| Formula | Space group | Case | Theory | Remark | Result |
|---|---|---|---|---|---|
| RaInO6I | P312 | - | PBEsol | - | lowest zone-center optical phonon frequency (negative if imaginary) 78.03 cm⁻¹; mean high-frequency relative permittivity 3.505; directionally averaged long-wavelength refractive index 1.872 |
| ZrNb5N6 | P-6m2 | - | r²SCAN | - | E_f -1.39 eV/atom |
| AlB2N3 | Cmc2_1 | +2% (001) biaxial strain | PBEsol | - | cell volume per atom 7.4 Å³/atom |
| Ca2SnTe3 | Immm | - | PET-OMAD-S (machine-learned potential) | - | E_f -1.18 eV/atom |
| Ga2TeS | R3m | - | PBEsol on HSE06 bands + spin-orbit coupling | - | isotropically averaged electron mobility μ_e at room temperature 512.5 cm2/V·s; μ_e in the basal plane at room temperature 454.7 cm2/V·s; electron mobility parallel to c at room temperature 628.2 cm2/V·s; one-third of the trace of the hole mobility tensor at room temperature 135.6 cm2/V·s; hole mobility in the ab plane at room temperature 201.3 cm2/V·s; hole drift mobility μ_p (∥ c, T = 300 K) 4.306 cm2/V·s |
| Zr4B2SbS | P-6m2 | - | PBEsol | - | lowest zone-center optical phonon frequency (negative if imaginary) 88.78 cm⁻¹; EPC constant λ 0.258 |
| BaCa2LaCu | P4/mmm | - | MACE-MPA-0 (machine-learned potential) | - | lowest zone-center optical phonon frequency (negative if imaginary) 33.28 cm⁻¹ |
| Ag2CdGeCl6 | R3 | - | WC | doubtful | orientationally averaged effective hole mass (harmonic average) 1.727 m_e |